DFT results

[r2SCAN meta-GGA] RbAu4Sn5 (space group I-4): total magnetic moment per atom = 0.00 μB per atom
[r2SCAN+rVV10] PdSnF8 (space group C2/m): total magnetic moment per atom = 0.00 μB per atom
[vdW-DF3-opt2] KO3Sb (space group R-3): total magnetic moment per atom = 0.00 μB per atom
[r2SCAN meta-GGA] As3Ni2Pd2Te2 (space group R3m): total magnetic moment per atom = 0.00 μB per atom